First-principles data

r2SCAN predicts that Mg5AgIn2 [Imm2, no. 44] has a bare Drude plasma energy of 6.48 eV, an unscreened plasma energy (minimum over polarisation directions) of 5.49 eV, a lowest plasmon energy ħω_pl of 11.08 eV, a LSPR quality factor −ε′/ε″ (λ = 633 nm) of 1.6, an αs (opaque sample) of 17 % and a daylight transmission at 10 nm thickness of 18 %.

r2SCAN predicts that Au6Zn5 [Immm] has a bare Drude plasma energy of 7.85 eV, an unscreened plasma energy (minimum over polarisation directions) of 7.23 eV, a LSPR quality factor −ε′/ε″ (λ = 633 nm) of 2.3, an αs (opaque sample) of 17 %, a daylight transmission at 10 nm thickness of 34 % and a bandwidth of hyperbolic dispersion of 0.00 eV.

r2SCAN gives BiPaV2O8 [I-4m2, no. 119] a PDOS(EF) of bismuth 6s orbitals per eV per atom of Bi of 0.002, a PDOS(EF) of bismuth 6p orbitals per eV per atom of Bi of 0.036, a PDOS(EF) of protactinium 6d orbitals per eV per atom of Pa of 0.013, a PDOS(EF) of protactinium 5f orbitals per eV per atom of Pa of 0.25, a PDOS(EF) of vanadium 3d orbitals per eV per atom of V of 0.41 and a PDOS(EF) of oxygen 2p orbitals per eV per atom of O of 0.029.

r2SCAN gives MnNi2Zn2 [C2/m, no. 12] a V/N of 12.1 A^3/atom.

r2SCAN gives Sr2RhHfO6 [Fm-3m, no. 225] a n(Rh 4d) per atom summed over filled states of 6.9, an occupied Rh 4d band center relative to the Fermi level of -3.55 eV, a n(Hf 5d) per atom summed over filled states of 1.9, an occupied Hf 5d band center relative to the Fermi level of -4.28 eV, a n(O 2p) per atom summed over filled states of 5.0 and an occupied O 2p band center relative to the Fermi level of -3.40 eV.

r2SCAN gives Hf8C3N3S2 [P-3m1, no. 164] a ΔHf of -1.52 eV atom⁻¹.

HSE06 predicts that CdZnGeSe4 [I-4, no. 82] has a calculated smallest direct gap of 1.86 eV, a calculated Eg (with SOC) of 1.72 eV and a calculated minimum direct band gap with spin-orbit coupling of 1.72 eV.

r2SCAN+rVV10 gives Cu2SnCl6 [R3, no. 146] an electron DOS mass mde of 0.57 m_0, a 300 K effective density of conduction-band states NC of 1.1e+19 per cm³, an energy separation between the two lowest conduction bands of 2.90 eV, an effective mass of holes of 4.1 m_0, a hole DOS effective mass of 8.5 m_0 and an effective valence band density of states (300 K) of 6.2e+20 per cm³.

r2SCAN gives La4CoPd3 [Pmm2] an elastic constant C11 of 85.1 GPa, an elastic constant C12 of 53.3 GPa, an elastic constant C13 of 44.3 GPa, an elastic constant C22 of 84.8 GPa, an elastic constant C23 of 60.5 GPa and an elastic constant C33 of 77.2 GPa.

r2SCAN gives NaSm(SeO3)(SeO4) [P21/c, no. 14] a hole mass along the b-axis of 3.7 m_0 and a hole eff. mass (c direction) of 4.1 m_0.

r2SCAN gives HfNi2B4 [Immm, no. 71] a PDOS(EF) of hafnium 5d orbitals per eV per atom of Hf of 0.33, a PDOS(EF) of nickel 3d orbitals per eV per atom of Ni of 0.77 and a PDOS(EF) of boron 2p orbitals per eV per atom of B of 0.20.

r2SCAN gives La3Zn4Ge2 [C2/m, no. 12] a mean La Bader volume of 23.7 Å3, a mean Zn Bader volume of 20.6 Å3 and a mean Ge Bader volume of 27.9 Å3.

r2SCAN predicts that Cu3AsO6 [P-1, no. 2] has a first-neighbor distance r(As–O) of 1.81 Å and a first-neighbor distance r(Cu–O) of 1.94 Å.

r2SCAN+rVV10 predicts that Ba2CdBiAs [Cmc21] has a calculated smallest direct gap of 0.21 eV and a calculated Eg (with SOC) of 0.08 eV.

r2SCAN gives ordered Hf0.375Zr0.5Ti0.125 [Pmm2, no. 25] a PDOS(EF) of hafnium 5d orbitals per eV per atom of Hf of 0.87, a PDOS(EF) of zirconium 4d orbitals per eV per atom of Zr of 0.95 and a PDOS(EF) of titanium 3d orbitals per eV per atom of Ti of 1.16.

r2SCAN predicts that Ti6BTe2 [P-62m, no. 189] has a ρ × λ (worst axis) of 22.1 ×10⁻¹⁶ Ω m² and a transport spin polarisation of 21 %.

r2SCAN predicts that alpha-calcium pentafluoroaluminate [C2/c, no. 15] has a G of 40.3 GPa, a modulus of elasticity in tension of 105 GPa, a lateral contraction ratio ν of 0.30, a D_calc of 2.94 g/cm^3, a hydrostatic bulk modulus of 84.9 GPa and an A^U of 3.9.

HSE06 gives SrZrTe4 [Cmcm, no. 63] a calculated Eg (with SOC) of 0.00 eV.

r2SCAN predicts that CuHgH2F6 [P21/c, no. 14] has a hole mass along an axis tilted 21° from [101] of 44 m_0.

r2SCAN predicts that Ca2IrGa12 [P4/mmm, no. 123] has an intensity reflection coefficient at 450 nm of 61 %, an intensity reflection coefficient at 550 nm of 60 %, an intensity reflection coefficient at 633 nm of 56 % and an intensity reflection coefficient at 650 nm of 55 %.

r2SCAN predicts that Ba4Al3Ge5 [P-6m2, no. 187] has an intensity reflection coefficient at 450 nm of 39 %, an intensity reflection coefficient at 550 nm of 42 %, an intensity reflection coefficient at 633 nm of 37 % and an intensity reflection coefficient at 650 nm of 36 %.

r2SCAN gives Y3Mg2Pd3 [P63/mcm, no. 193] an average interband ε₂ between 800 and 2500 nm of 47.

r2SCAN gives Ti8MoBi2 [C2/m, no. 12] (remark: metallic, and in good metals electrons carry most of the heat) a Pugh's ductility index (B/G) of 2.10, a compressional wave velocity of 4.72 km/s, a shear wave velocity of 2.55 km/s, a mean sound velocity vm of 2.84 km/s, a Debye characteristic temperature of 319 K and a minimum lattice thermal conductivity κ_min of 0.78 W m⁻¹ K⁻¹.

r2SCAN+rVV10 predicts that BaCaZn [P4/nmm, no. 129] has an unscreened plasma frequency of 3.32 eV, a root-mean-square Fermi velocity of 4.11 ×10⁵ m/s, an interconnect figure of merit ρλ of 19.5 ×10⁻¹⁶ Ω m², a minimum plasma energy ħω_p of 2.68 eV, a maximum plasma frequency of 3.60 eV and a product of resistivity and electron mean free path along the most favourable axis of 16.2 ×10⁻¹⁶ Ω m².